Simulation summary

We ran r²SCAN+rVV10 on the reaction O-Cu(acac)* + H2 → O-CuH* + Hacac (co-reactant's ligand exchange; following O-H* + Cu(acac)2 → O-Cu(acac)* + Hacac; the grafted Cu is bonded to one O of the surface) on α-cristobalite SiO2(101) with 4.9 single silanols per nm² (1.63 nm² cell) (remark: this method missed its lab check on barriers) and found that its activation barrier (from the adsorbed state) is 1.16 eV, its transition-state energy (relative to the separated reactants) is 1.07 eV, its reverse barrier (from the adsorbed products) is 0.57 eV and its overall barrier (largest rise from any state to a later one, desorption included) is 1.67 eV.